Relaxed structures from a DFT study of these cases:
- an N vacancy with added F near the interface of pseudomorphic Al0.25Ga0.75N on GaN(0001)
- an N vacancy near the interface of pseudomorphic Al0.25Ga0.75N on GaN(0001)

They can include metastable forms and reference structures, such as a clean host or a free molecule. Learned potentials proposed many of the starting structures, and made any amorphous part.

A periodic cell (Al20FGa140N160, charge +2, net moment 1 μB), relaxed in r2SCAN:
321
Lattice="12.7344 0 0 0 11.0283 0 0 0 25.7721" pbc="T T T"
N 0.001 1.839 0.721
N 3.185 1.837 0.676
N 6.372 1.838 0.712
N 9.548 1.836 0.665
N 1.592 4.593 0.72
N 4.779 4.594 0.723
N 7.959 4.595 0.726
N 11.146 4.594 0.723
N 0.002 7.352 0.674
N 3.185 7.353 0.719
N 6.369 7.356 0.666
N 9.552 7.357 0.711
N 1.595 10.108 0.718
N 4.778 10.105 0.712
N 7.962 10.109 0.706
N 11.139 10.105 0.711
Ga 4.773 0.92 1.346
Ga 7.966 0.92 1.348
Ga 11.136 0.919 1.344
Ga 9.553 3.667 1.35
Ga 1.588 6.435 1.35
Ga 4.783 6.438 1.348
Ga 7.955 6.44 1.347
Ga 11.148 6.438 1.347
Ga 0 9.184 1.347
Ga 6.37 9.185 1.347
Ga 1.598 0.92 1.351
Ga 0.002 3.675 1.363
Ga 3.185 3.669 1.352
Ga 6.368 3.674 1.362
Ga 3.186 9.19 1.359
Ga 9.55 9.191 1.358
N 1.594 0.919 3.301
N 4.776 0.918 3.297
N 7.961 0.918 3.298
N 11.14 0.918 3.296
N 0 3.675 3.308
N 3.185 3.672 3.301
N 6.368 3.673 3.307
N 9.551 3.671 3.3
N 1.591 6.433 3.3
N 4.779 6.434 3.298
N 7.958 6.434 3.298
N 11.143 6.434 3.298
N -0.001 9.188 3.297
N 3.185 9.19 3.305
N 6.369 9.188 3.297
N 9.55 9.19 3.304
Ga -0.001 1.835 3.936
Ga 3.185 1.836 3.94
Ga 6.368 1.835 3.938
Ga 9.551 1.836 3.941
Ga 1.593 4.595 3.936
Ga 4.776 4.595 3.936
Ga 7.961 4.595 3.936
Ga 11.142 4.595 3.936
Ga 0 7.352 3.938
Ga 3.185 7.351 3.935
Ga 6.368 7.352 3.94
Ga 9.551 7.352 3.936
Ga 1.591 10.108 3.935
Ga 4.778 10.109 3.937
Ga 7.959 10.109 3.939
Ga 11.143 10.109 3.936
N 3.185 1.835 5.893
N 6.368 1.835 5.894
N 9.55 1.835 5.895
N 12.733 1.835 5.891
N 1.592 4.594 5.889
N 4.776 4.594 5.891
N 7.959 4.594 5.892
N 11.141 4.594 5.891
N -0.001 7.351 5.891
N 3.184 7.351 5.889
N 6.368 7.353 5.893
N 9.55 7.352 5.891
N 1.591 10.107 5.89
N 4.777 10.108 5.892
N 7.959 10.109 5.894
N 11.141 10.108 5.892
Ga 1.591 0.916 6.52
Ga 4.776 0.917 6.526
Ga 7.959 0.917 6.528
Ga 11.142 0.917 6.526
Ga 0 3.674 6.519
Ga 3.183 3.675 6.519
Ga 6.367 3.673 6.523
Ga 9.551 3.674 6.523
Ga 1.592 6.431 6.519
Ga 4.775 6.432 6.521
Ga 7.959 6.433 6.521
Ga 11.142 6.432 6.521
Ga -0.001 9.189 6.521
Ga 3.183 9.189 6.521
Ga 6.368 9.19 6.526
Ga 9.55 9.19 6.526
N 1.59 0.916 8.478
N 4.777 0.917 8.487
N 7.958 0.916 8.491
N 11.139 0.917 8.486
N 0 3.673 8.479
N 3.182 3.674 8.476
N 6.366 3.671 8.485
N 9.55 3.671 8.483
N 1.591 6.431 8.476
N 4.775 6.433 8.479
N 7.959 6.433 8.48
N 11.141 6.433 8.479
N 3.183 9.189 8.481
N 6.369 9.19 8.487
N 9.547 9.19 8.489
N 12.732 9.19 8.48
Ga 0 1.835 9.105
Ga 3.18 1.836 9.102
Ga 6.367 1.834 9.115
Ga 9.549 1.835 9.113
Ga 1.592 4.594 9.104
Ga 4.77 4.594 9.101
Ga 7.96 4.596 9.1
Ga 11.144 4.594 9.102
Ga 3.181 7.349 9.104
Ga 9.551 7.349 9.108
Ga 0.001 7.351 9.102
Ga 6.366 7.35 9.105
Ga 1.589 10.108 9.106
Ga 4.775 10.106 9.109
Ga 7.957 10.108 9.118
Ga 11.143 10.106 9.11
N -0.001 1.832 11.067
N 3.18 1.835 11.062
N 6.369 1.832 11.092
N 9.546 1.834 11.087
N 1.593 4.593 11.066
N 4.766 4.595 11.062
N 7.96 4.598 11.061
N 11.144 4.595 11.063
N 3.179 7.348 11.065
N 9.551 7.349 11.074
N 0.002 7.351 11.061
N 6.365 7.35 11.068
N 1.587 10.108 11.069
N 4.777 10.104 11.075
N 7.955 10.111 11.096
N 11.141 10.104 11.076
Ga 1.591 0.916 11.695
Ga 4.762 0.913 11.687
Ga 7.96 0.917 11.711
Ga 11.149 0.913 11.693
Ga 0.002 3.672 11.682
Ga 3.178 3.67 11.692
Ga 6.363 3.689 11.669
Ga 9.552 3.686 11.682
Ga 1.589 6.429 11.694
Ga 4.767 6.432 11.687
Ga 7.957 6.432 11.691
Ga 11.15 6.432 11.688
Ga 0.001 9.184 11.696
Ga 3.177 9.185 11.684
Ga 6.361 9.181 11.701
Ga 9.553 9.183 11.694
N 0.003 3.667 13.637
N 6.36 3.7 13.625
N 9.555 3.661 13.648
N 3.179 9.187 13.64
N 1.619 0.931 13.664
N 4.73 0.926 13.663
N 11.119 0.927 13.665
N 3.178 3.631 13.661
N 1.56 6.445 13.662
N 4.792 6.449 13.651
N 7.928 6.445 13.662
N 11.184 6.45 13.654
N 6.365 9.142 13.687
N 9.545 9.179 13.666
N 12.731 9.152 13.665
N 7.986 0.941 13.754
Ga 6.314 1.875 14.208
Al 9.594 1.872 14.214
Al 6.357 7.322 14.246
Ga 0.006 1.834 14.274
Al 3.17 1.833 14.26
Ga 1.59 4.591 14.27
Ga 4.754 4.601 14.257
Ga 7.96 4.596 14.264
Ga 11.16 4.6 14.257
Ga 3.175 7.35 14.268
Ga 9.56 7.323 14.262
Al 0.006 7.351 14.257
Ga 1.587 10.106 14.267
Ga 4.765 10.099 14.266
Ga 7.954 10.084 14.258
Ga 11.146 10.102 14.273
N 9.641 1.948 16.126
N 6.336 7.251 16.143
N 3.18 1.82 16.164
N 12.731 1.856 16.241
N 6.268 1.986 16.197
N 1.562 4.569 16.235
N 4.758 4.584 16.221
N 7.928 4.561 16.239
N 11.221 4.582 16.22
N 9.585 7.291 16.223
N 0.013 7.357 16.158
N 3.172 7.394 16.233
N 1.618 10.091 16.23
N 4.744 10.081 16.238
N 11.099 10.079 16.243
N 7.976 9.78 16.314
Ga 7.958 1.37 16.584
Ga 1.592 0.91 16.836
Ga 4.756 0.909 16.836
Ga 11.144 0.906 16.848
Al 0.017 3.659 16.836
Ga 3.166 3.651 16.838
Al 6.315 3.764 16.831
Ga 9.606 3.77 16.846
Ga 1.586 6.428 16.84
Ga 4.725 6.406 16.84
Ga 7.956 6.418 16.844
Ga 11.203 6.409 16.841
Ga 0.016 9.179 16.843
Al 3.158 9.188 16.836
Ga 6.21 9.002 16.866
Al 9.671 9.028 16.865
N 7.959 10.725 17.333
N 0.011 3.658 18.73
N 6.351 3.716 18.726
N 9.631 9.078 18.738
N 3.177 9.191 18.727
N 1.619 0.921 18.795
N 4.752 0.924 18.796
N 11.083 0.932 18.802
N 3.18 3.617 18.799
N 9.588 3.697 18.8
N 1.562 6.444 18.798
N 4.778 6.433 18.796
N 7.926 6.439 18.802
N 11.213 6.437 18.797
N 6.287 9.043 18.799
N 0.007 9.152 18.799
F 8.064 1.415 19.026
Ga 7.963 9.865 19.264
Ga 0.019 1.836 19.418
Al 3.15 1.826 19.413
Ga 1.589 4.587 19.416
Ga 4.732 4.615 19.429
Ga 7.962 4.598 19.431
Ga 11.203 4.614 19.432
Al 6.34 7.276 19.434
Ga 9.585 7.276 19.439
Al 0.017 7.354 19.415
Ga 3.171 7.361 19.418
Ga 1.596 10.097 19.421
Ga 4.753 10.08 19.431
Ga 11.152 10.09 19.428
Ga 6.128 2.014 19.519
Al 9.713 1.983 19.499
N 7.995 10.11 21.224
N 3.189 1.832 21.293
N 9.579 1.858 21.327
N 6.37 7.336 21.306
N 0.006 7.353 21.298
N 0.006 1.873 21.365
N 6.356 1.888 21.386
N 1.564 4.572 21.367
N 4.808 4.573 21.373
N 7.93 4.57 21.374
N 11.188 4.579 21.378
N 3.185 7.389 21.367
N 9.555 7.376 21.374
N 1.628 10.088 21.369
N 4.742 10.089 21.367
N 11.118 10.093 21.367
Ga 7.978 0.919 21.945
Al 9.552 9.193 21.945
Ga 1.601 0.916 21.989
Ga 4.751 0.908 22.009
Ga 11.158 0.915 22.005
Al 0.01 3.673 21.991
Ga 3.181 3.663 21.991
Al 6.369 3.699 22.014
Ga 9.562 3.692 22.016
Ga 1.588 6.434 21.986
Ga 4.775 6.438 21.997
Ga 7.956 6.434 21.998
Ga 11.164 6.44 21.999
Ga 0.007 9.177 21.989
Al 3.181 9.184 21.988
Ga 6.374 9.183 21.951
N 9.542 9.196 23.835
N 1.63 0.938 23.933
N 4.742 0.937 23.939
N 7.996 0.935 23.894
N 11.113 0.937 23.938
N 3.186 3.633 23.935
N 9.553 3.641 23.947
N 0.003 3.674 23.873
N 6.37 3.679 23.884
N 1.559 6.451 23.932
N 4.811 6.453 23.937
N 7.927 6.451 23.936
N 11.181 6.455 23.939
N 0.001 9.149 23.933
N 3.186 9.189 23.87
N 6.378 9.154 23.901
Ga 6.373 1.84 24.542
Al 9.552 1.835 24.546
Ga 1.59 4.592 24.549
Ga 3.183 7.356 24.549
Al 6.37 7.356 24.546
Ga 9.552 7.364 24.538
Ga 1.598 10.106 24.547
Ga 4.777 10.1 24.541
Ga 7.965 10.108 24.535
Ga 11.135 10.102 24.539
Ga 0.005 1.843 24.553
Al 3.183 1.838 24.56
Ga 4.778 4.593 24.555
Ga 7.958 4.596 24.561
Ga 11.154 4.595 24.555
Al 0.005 7.352 24.556

A periodic cell (Al20FGa140N160, charge +3), relaxed in r2SCAN:
321
Lattice="12.7344 0 0 0 11.0283 0 0 0 25.7721" pbc="T T T"
N 0.001 1.838 0.723
N 3.186 1.837 0.679
N 6.372 1.837 0.717
N 9.549 1.835 0.669
N 1.593 4.593 0.723
N 4.779 4.594 0.726
N 7.959 4.594 0.729
N 11.146 4.592 0.725
N 0.003 7.351 0.678
N 3.186 7.353 0.724
N 6.37 7.355 0.672
N 9.553 7.356 0.717
N 1.596 10.108 0.723
N 4.779 10.106 0.718
N 7.963 10.109 0.713
N 11.14 10.106 0.716
Ga 1.598 0.921 1.357
Ga 4.773 0.92 1.353
Ga 7.966 0.92 1.356
Ga 11.137 0.92 1.351
Ga 0.002 3.675 1.367
Ga 3.185 3.669 1.357
Ga 6.369 3.674 1.368
Ga 9.553 3.666 1.355
Ga 1.588 6.435 1.356
Ga 4.784 6.437 1.355
Ga 7.956 6.439 1.354
Ga 11.149 6.437 1.354
Ga 0.001 9.183 1.353
Ga 3.186 9.189 1.365
Ga 6.371 9.184 1.355
Ga 9.552 9.19 1.365
N 1.594 0.919 3.304
N 4.776 0.919 3.302
N 7.961 0.918 3.303
N 11.14 0.919 3.3
N 0.001 3.675 3.311
N 3.185 3.673 3.304
N 6.368 3.674 3.311
N 9.551 3.671 3.303
N 1.591 6.434 3.303
N 4.78 6.434 3.303
N 7.958 6.434 3.303
N 11.144 6.434 3.302
N 0 9.188 3.302
N 3.186 9.191 3.309
N 6.37 9.189 3.302
N 9.55 9.191 3.309
Ga 0 1.836 3.938
Ga 3.185 1.837 3.942
Ga 6.369 1.836 3.942
Ga 9.551 1.836 3.944
Ga 1.593 4.595 3.939
Ga 4.776 4.595 3.939
Ga 7.961 4.595 3.939
Ga 11.142 4.595 3.938
Ga 0.001 7.352 3.941
Ga 3.185 7.351 3.938
Ga 6.369 7.353 3.943
Ga 9.552 7.352 3.94
Ga 1.592 10.109 3.938
Ga 4.778 10.109 3.94
Ga 7.96 10.109 3.942
Ga 11.144 10.109 3.939
N 3.185 1.837 5.896
N 6.368 1.837 5.898
N 9.55 1.836 5.898
N 12.733 1.836 5.893
N 1.592 4.595 5.892
N 4.776 4.595 5.894
N 7.96 4.595 5.895
N 11.142 4.594 5.893
N 0 7.352 5.893
N 3.185 7.352 5.892
N 6.368 7.354 5.897
N 9.551 7.353 5.895
N 1.592 10.108 5.892
N 4.778 10.109 5.896
N 7.959 10.11 5.898
N 11.142 10.109 5.895
Ga 1.591 0.918 6.519
Ga 4.776 0.919 6.524
Ga 7.959 0.918 6.527
Ga 11.142 0.918 6.523
Ga 0 3.675 6.519
Ga 3.183 3.676 6.519
Ga 6.367 3.676 6.522
Ga 9.551 3.675 6.522
Ga 1.593 6.432 6.519
Ga 4.775 6.434 6.52
Ga 7.96 6.433 6.52
Ga 11.143 6.432 6.519
Ga 0.001 9.19 6.519
Ga 3.183 9.19 6.52
Ga 6.369 9.191 6.525
Ga 9.551 9.19 6.525
N 1.589 0.918 8.479
N 4.775 0.919 8.487
N 7.957 0.919 8.494
N 11.139 0.919 8.486
N 0 3.674 8.481
N 3.182 3.677 8.478
N 6.365 3.676 8.488
N 9.55 3.674 8.485
N 1.592 6.432 8.478
N 4.775 6.436 8.481
N 7.959 6.434 8.481
N 11.143 6.431 8.479
N 0 9.19 8.479
N 3.183 9.191 8.483
N 6.37 9.192 8.491
N 9.549 9.191 8.492
Ga -0.001 1.837 9.101
Ga 3.178 1.84 9.096
Ga 6.364 1.838 9.106
Ga 9.551 1.838 9.106
Ga 1.591 4.596 9.1
Ga 4.769 4.598 9.098
Ga 7.961 4.597 9.098
Ga 11.144 4.594 9.1
Ga 9.553 7.346 9.099
Ga 0.002 7.351 9.097
Ga 3.181 7.351 9.1
Ga 6.367 7.35 9.099
Ga 1.59 10.11 9.101
Ga 4.774 10.109 9.1
Ga 7.96 10.111 9.111
Ga 11.147 10.109 9.101
N 3.175 1.84 11.06
N 6.362 1.839 11.089
N 9.546 1.838 11.086
N 12.729 1.833 11.068
N 1.591 4.595 11.066
N 4.764 4.603 11.065
N 7.962 4.601 11.065
N 11.143 4.592 11.066
N 9.555 7.342 11.068
N 0.004 7.351 11.059
N 3.181 7.351 11.067
N 6.368 7.353 11.07
N 1.589 10.111 11.068
N 4.775 10.109 11.073
N 7.961 10.114 11.101
N 11.149 10.109 11.07
Ga 1.587 0.919 11.686
Ga 4.754 0.919 11.673
Ga 7.955 0.931 11.685
Ga 11.145 0.914 11.688
Ga 0.002 3.672 11.676
Ga 3.176 3.676 11.686
Ga 6.361 3.697 11.66
Ga 9.552 3.686 11.682
Ga 1.59 6.43 11.688
Ga 4.77 6.438 11.685
Ga 7.96 6.434 11.686
Ga 11.155 6.428 11.681
Ga 0.005 9.183 11.686
Ga 3.176 9.187 11.674
Ga 6.359 9.184 11.675
Ga 9.569 9.175 11.664
N 0.003 3.664 13.636
N 6.355 3.712 13.621
N 3.182 9.193 13.638
N 9.571 9.164 13.638
N 1.611 0.934 13.66
N 4.715 0.933 13.656
N 11.106 0.924 13.671
N 7.968 0.955 13.746
N 3.178 3.64 13.66
N 9.549 3.653 13.661
N 1.566 6.446 13.662
N 11.191 6.44 13.652
N 4.803 6.466 13.661
N 7.93 6.452 13.668
N 0.004 9.147 13.661
N 6.368 9.158 13.682
Ga 7.983 10.091 14.136
Ga 6.29 1.889 14.183
Al 9.578 1.863 14.219
Ga 4.751 4.614 14.247
Al 0.011 7.346 14.25
Al 6.369 7.344 14.239
Ga 4.761 10.112 14.242
Al 3.155 1.843 14.251
Ga 12.732 1.833 14.267
Ga 1.587 4.593 14.264
Ga 7.956 4.6 14.259
Ga 11.159 4.59 14.252
Ga 9.572 7.312 14.251
Ga 3.176 7.357 14.259
Ga 1.587 10.111 14.253
Ga 11.157 10.096 14.257
N 3.151 1.838 16.158
N 12.709 1.848 16.237
N 9.58 1.899 16.156
N 6.201 2.022 16.185
N 11.209 4.544 16.218
N 1.552 4.571 16.233
N 4.753 4.615 16.218
N 7.916 4.568 16.24
N 9.613 7.242 16.219
N 0.017 7.346 16.156
N 6.373 7.326 16.157
N 3.176 7.409 16.232
N 8.246 9.842 16.198
N 1.61 10.101 16.221
N 4.716 10.111 16.229
N 11.12 10.062 16.234
Ga 7.861 1.379 16.557
Ga 1.573 0.917 16.836
Ga 4.712 0.941 16.838
Ga 11.135 0.89 16.85
Al 0.013 3.645 16.836
Ga 3.157 3.668 16.836
Ga 9.586 3.748 16.849
Al 6.299 3.788 16.831
Ga 1.591 6.425 16.84
Ga 4.721 6.42 16.84
Ga 11.226 6.362 16.841
Ga 0.038 9.166 16.841
Al 3.126 9.198 16.834
Ga 7.975 6.418 16.854
Al 9.791 8.934 16.892
Ga 6.038 8.992 16.947
N 7.912 10.615 17.141
N 0.011 3.654 18.729
N 6.352 3.716 18.724
N 9.642 9.073 18.739
N 3.186 9.197 18.724
N 1.616 0.923 18.793
N 4.744 0.932 18.793
N 11.084 0.92 18.8
N 3.183 3.627 18.796
N 9.575 3.681 18.799
N 1.57 6.445 18.796
N 7.931 6.444 18.807
N 11.219 6.425 18.797
N 4.792 6.451 18.793
N 0.013 9.146 18.796
N 6.303 9.085 18.821
F 8.073 1.313 18.928
Ga 8 9.833 19.319
Ga 0.015 1.835 19.423
Al 3.14 1.838 19.417
Ga 1.586 4.589 19.42
Ga 4.732 4.624 19.434
Ga 7.961 4.595 19.439
Ga 11.199 4.598 19.437
Al 0.022 7.347 19.421
Ga 3.171 7.365 19.425
Ga 1.597 10.101 19.428
Ga 11.171 10.09 19.443
Ga 6.117 2.02 19.522
Al 9.7 1.96 19.483
Al 6.351 7.277 19.451
Ga 9.598 7.259 19.457
Ga 4.733 10.108 19.463
N 8.003 10.098 21.245
N 3.188 1.834 21.293
N 9.567 1.849 21.31
N 0.007 7.35 21.299
N 6.373 7.342 21.311
N 0.003 1.87 21.365
N 6.36 1.886 21.38
N 1.563 4.572 21.366
N 4.809 4.576 21.371
N 7.93 4.571 21.375
N 11.185 4.572 21.377
N 3.188 7.391 21.368
N 9.559 7.372 21.381
N 1.63 10.087 21.37
N 4.743 10.092 21.381
N 11.12 10.089 21.371
Ga 1.6 0.917 21.997
Ga 4.748 0.915 22.021
Ga 7.978 0.918 21.957
Ga 11.154 0.915 22.008
Al 0.009 3.671 21.996
Ga 3.18 3.666 21.998
Al 6.37 3.7 22.018
Ga 9.56 3.685 22.017
Ga 1.589 6.432 21.994
Ga 4.775 6.439 22.007
Ga 7.959 6.432 22.011
Ga 11.17 6.432 22.008
Ga 0.011 9.173 21.999
Al 3.179 9.183 22.001
Ga 6.372 9.181 21.974
Al 9.564 9.185 21.967
N 9.545 9.193 23.846
N 1.63 0.938 23.935
N 4.742 0.939 23.944
N 7.995 0.933 23.897
N 11.111 0.937 23.937
N 3.187 3.634 23.936
N 9.553 3.637 23.944
N 0.003 3.672 23.874
N 6.37 3.677 23.884
N 1.561 6.451 23.934
N 4.812 6.453 23.94
N 7.928 6.45 23.941
N 11.182 6.452 23.942
N 0.003 9.148 23.936
N 3.187 9.188 23.876
N 6.378 9.153 23.911
Ga 7.967 10.107 24.548
Ga 11.138 10.102 24.549
Ga 0.004 1.842 24.558
Al 3.182 1.839 24.567
Ga 6.374 1.84 24.552
Al 9.552 1.834 24.554
Ga 1.59 4.591 24.556
Ga 4.778 4.593 24.562
Ga 7.959 4.594 24.567
Ga 11.154 4.591 24.561
Al 0.006 7.351 24.564
Ga 3.184 7.355 24.558
Al 6.371 7.354 24.557
Ga 9.555 7.36 24.55
Ga 1.598 10.106 24.557
Ga 4.776 10.101 24.553

A periodic cell (Al20FGa140N160, charge +3, net moment 2 μB), relaxed in r2SCAN:
321
Lattice="12.7344 0 0 0 11.0283 0 0 0 25.7721" pbc="T T T"
N 0.001 1.836 0.716
N 3.184 1.835 0.674
N 6.37 1.836 0.716
N 9.549 1.833 0.666
N 1.591 4.591 0.715
N 4.777 4.59 0.724
N 7.959 4.589 0.722
N 11.146 4.588 0.722
N 0.001 7.349 0.674
N 6.369 7.341 0.693
N 9.552 7.343 0.738
N 3.185 7.352 0.72
N 1.595 10.104 0.719
N 4.771 10.107 0.735
N 7.962 10.108 0.693
N 11.147 10.108 0.731
Ga 1.597 0.918 1.357
Ga 4.768 0.923 1.364
Ga 7.966 0.916 1.356
Ga 11.14 0.923 1.361
Ga 0.004 3.671 1.368
Ga 3.181 3.666 1.359
Ga 6.368 3.674 1.372
Ga 9.553 3.665 1.359
Ga 1.587 6.431 1.356
Ga 4.776 6.431 1.367
Ga 7.955 6.427 1.374
Ga 11.156 6.429 1.365
Ga 0.005 9.178 1.363
Ga 3.18 9.184 1.376
Ga 6.371 9.181 1.356
Ga 9.551 9.188 1.365
N 1.595 0.918 3.301
N 4.776 0.919 3.304
N 7.962 0.916 3.298
N 11.141 0.919 3.302
N 0.002 3.673 3.308
N 3.185 3.671 3.302
N 6.369 3.672 3.31
N 9.551 3.67 3.302
N 1.591 6.431 3.3
N 4.777 6.431 3.307
N 7.959 6.429 3.312
N 11.147 6.431 3.306
N 0.001 9.185 3.305
N 3.185 9.187 3.313
N 6.371 9.187 3.299
N 9.55 9.189 3.305
Ga 0.002 1.835 3.944
Ga 3.184 1.836 3.948
Ga 6.37 1.834 3.946
Ga 9.551 1.835 3.949
Ga 1.594 4.593 3.943
Ga 4.775 4.592 3.946
Ga 7.962 4.59 3.949
Ga 11.144 4.591 3.945
Ga 0.003 7.349 3.949
Ga 3.183 7.348 3.947
Ga 6.368 7.351 3.949
Ga 9.553 7.35 3.945
Ga 1.592 10.108 3.946
Ga 4.779 10.107 3.944
Ga 7.96 10.107 3.946
Ga 11.144 10.108 3.943
N 0.001 1.836 5.893
N 3.186 1.836 5.896
N 6.37 1.836 5.896
N 9.551 1.836 5.897
N 1.594 4.594 5.891
N 4.778 4.593 5.894
N 7.961 4.593 5.897
N 11.143 4.593 5.894
N 0.002 7.351 5.895
N 3.185 7.35 5.894
N 6.369 7.353 5.897
N 9.553 7.353 5.894
N 1.593 10.108 5.894
N 4.779 10.108 5.894
N 7.96 10.109 5.896
N 11.143 10.108 5.893
Ga 1.593 0.918 6.525
Ga 4.777 0.918 6.528
Ga 7.96 0.917 6.531
Ga 11.144 0.918 6.528
Ga 0.002 3.675 6.525
Ga 3.184 3.676 6.526
Ga 6.368 3.674 6.529
Ga 9.553 3.674 6.529
Ga 1.593 6.431 6.526
Ga 4.776 6.432 6.526
Ga 7.961 6.433 6.526
Ga 11.144 6.432 6.526
Ga 0.001 9.19 6.525
Ga 3.185 9.189 6.526
Ga 6.369 9.19 6.53
Ga 9.552 9.19 6.529
N 1.593 0.919 8.479
N 4.778 0.92 8.486
N 7.96 0.918 8.49
N 11.143 0.92 8.485
N 0.002 3.677 8.481
N 3.184 3.677 8.479
N 6.368 3.674 8.488
N 9.553 3.675 8.485
N 1.593 6.433 8.479
N 4.777 6.434 8.481
N 7.961 6.434 8.482
N 11.144 6.434 8.48
N 0.001 9.191 8.48
N 3.185 9.191 8.483
N 6.37 9.192 8.487
N 9.55 9.192 8.489
Ga 0.004 1.839 9.104
Ga 3.183 1.84 9.102
Ga 6.369 1.837 9.112
Ga 9.553 1.838 9.11
Ga 1.595 4.597 9.107
Ga 4.773 4.596 9.105
Ga 7.962 4.597 9.104
Ga 11.146 4.597 9.105
Ga 0.003 7.352 9.103
Ga 3.184 7.351 9.105
Ga 6.368 7.351 9.105
Ga 9.554 7.35 9.107
Ga 1.592 10.111 9.105
Ga 4.776 10.109 9.107
Ga 7.96 10.111 9.114
Ga 11.147 10.109 9.107
N 0.005 1.839 11.065
N 3.183 1.841 11.061
N 6.371 1.837 11.086
N 9.551 1.839 11.079
N 1.596 4.598 11.068
N 4.772 4.598 11.067
N 7.963 4.6 11.066
N 11.146 4.599 11.066
N 0.004 7.354 11.061
N 3.184 7.351 11.066
N 6.367 7.353 11.067
N 9.554 7.351 11.071
N 1.591 10.114 11.066
N 4.777 10.111 11.072
N 7.959 10.114 11.09
N 11.148 10.11 11.071
Ga 1.595 0.921 11.69
Ga 4.766 0.921 11.68
Ga 7.964 0.923 11.697
Ga 11.153 0.92 11.682
Ga 0.005 3.678 11.679
Ga 3.182 3.677 11.691
Ga 6.367 3.688 11.671
Ga 9.556 3.686 11.682
Ga 1.592 6.434 11.691
Ga 4.772 6.435 11.688
Ga 7.96 6.436 11.686
Ga 11.152 6.435 11.688
Ga 0.006 9.187 11.688
Ga 3.179 9.189 11.676
Ga 6.362 9.186 11.686
Ga 9.56 9.188 11.677
N 0.005 3.679 13.637
N 6.366 3.693 13.634
N 3.179 9.191 13.633
N 9.56 9.187 13.649
N 1.625 0.937 13.661
N 4.733 0.939 13.656
N 7.992 0.94 13.725
N 11.128 0.938 13.652
N 3.183 3.643 13.662
N 9.557 3.658 13.654
N 1.563 6.453 13.661
N 4.801 6.453 13.658
N 7.931 6.452 13.657
N 11.182 6.455 13.658
N 0.006 9.155 13.657
N 6.361 9.152 13.674
Al 3.174 1.845 14.249
Ga 6.326 1.867 14.21
Al 9.596 1.866 14.208
Al 6.364 7.337 14.237
Ga 9.559 7.336 14.249
Ga 4.758 10.113 14.244
Ga 7.961 10.075 14.215
Ga 11.163 10.115 14.247
Ga 0.012 1.845 14.258
Ga 1.594 4.601 14.262
Ga 4.764 4.604 14.258
Ga 7.963 4.602 14.254
Ga 11.157 4.604 14.257
Al 0.007 7.356 14.25
Ga 3.179 7.355 14.26
Ga 1.592 10.112 14.26
N 9.588 1.864 16.135
N 6.366 7.336 16.142
N 3.185 1.842 16.157
N 0.005 1.878 16.229
N 6.35 1.89 16.226
N 1.564 4.582 16.231
N 4.803 4.578 16.229
N 7.931 4.582 16.229
N 11.183 4.582 16.226
N 0.006 7.359 16.154
N 3.183 7.395 16.229
N 9.556 7.377 16.218
N 1.623 10.096 16.229
N 4.728 10.102 16.218
N 11.129 10.102 16.217
N 7.989 10.086 16.299
Ga 7.971 0.954 16.407
Ga 1.596 0.922 16.818
Ga 4.753 0.922 16.805
Ga 11.163 0.919 16.814
Al 0.009 3.68 16.819
Ga 3.178 3.674 16.822
Al 6.366 3.701 16.806
Ga 9.562 3.704 16.811
Ga 1.588 6.438 16.825
Ga 4.766 6.434 16.812
Ga 7.958 6.44 16.818
Ga 11.165 6.437 16.816
Ga 0.013 9.183 16.824
Al 3.17 9.191 16.82
Ga 6.304 9.152 16.752
Al 9.608 9.166 16.767
F 8.156 1.128 18.717
N 0.005 3.674 18.719
N 6.367 3.715 18.712
N 6.315 9.128 18.741
N 3.185 9.2 18.723
N 9.606 9.167 18.68
N 1.618 0.932 18.783
N 4.739 0.932 18.787
N 11.11 0.936 18.787
N 3.184 3.634 18.791
N 9.559 3.676 18.778
N 1.561 6.455 18.79
N 4.794 6.465 18.777
N 7.928 6.467 18.793
N 11.191 6.461 18.781
N -0.001 9.159 18.792
Ga 7.961 9.929 19.027
Al 3.139 1.841 19.399
Ga 0.021 1.851 19.401
Al 9.7 1.951 19.419
Ga 1.585 4.599 19.4
Ga 4.736 4.639 19.396
Ga 7.964 4.614 19.412
Ga 11.182 4.617 19.392
Al 6.349 7.317 19.396
Ga 9.576 7.315 19.406
Al 0.012 7.359 19.398
Ga 3.169 7.368 19.399
Ga 1.593 10.108 19.398
Ga 4.747 10.102 19.415
Ga 11.163 10.112 19.414
Ga 6.09 2.034 19.489
N 7.93 10.673 20.823
N 3.184 1.826 21.284
N 9.593 1.917 21.271
N 4.777 4.582 21.347
N 11.208 4.574 21.346
N 6.338 7.291 21.284
N 0.011 7.357 21.288
N 12.732 1.864 21.355
N 6.306 1.967 21.364
N 1.561 4.571 21.355
N 7.926 4.582 21.363
N 9.59 7.319 21.36
N 3.177 7.397 21.357
N 1.622 10.097 21.353
N 4.742 10.085 21.367
N 11.102 10.082 21.366
N 7.99 9.65 21.585
Ga 1.593 0.919 21.984
Ga 4.74 0.914 22.014
Ga 11.147 0.918 21.996
Ga 7.965 1.255 22.003
Al 0.015 3.663 21.977
Ga 3.168 3.657 21.981
Ga 9.587 3.745 21.994
Al 6.335 3.763 22.005
Ga 1.587 6.43 21.979
Ga 4.731 6.408 21.991
Ga 7.956 6.432 21.995
Ga 11.205 6.401 21.99
Ga 0.028 9.178 21.984
Al 3.151 9.188 21.983
Ga 6.158 9.009 22.093
Al 9.739 9.024 22.085
N 1.627 0.934 23.927
N 4.741 0.934 23.938
N 7.993 0.943 23.881
N 11.106 0.933 23.928
N 3.184 3.629 23.925
N 9.553 3.638 23.927
N 0.003 3.668 23.861
N 6.365 3.682 23.873
N 1.559 6.449 23.925
N 4.806 6.446 23.932
N 11.186 6.443 23.933
N 7.925 6.452 23.935
N 0.004 9.146 23.927
N 3.184 9.188 23.864
N 9.583 9.163 23.916
N 6.341 9.127 23.978
Ga 1.588 4.59 24.548
Ga 7.969 10.093 24.526
Ga 0.006 1.842 24.551
Al 3.176 1.839 24.562
Ga 6.354 1.849 24.562
Al 9.563 1.841 24.56
Ga 4.766 4.588 24.563
Ga 7.957 4.59 24.562
Ga 11.162 4.584 24.56
Al 0.008 7.347 24.561
Al 6.363 7.32 24.592
Ga 9.56 7.32 24.586
Ga 3.178 7.354 24.555
Ga 1.597 10.105 24.555
Ga 4.747 10.108 24.585
Ga 11.164 10.11 24.578
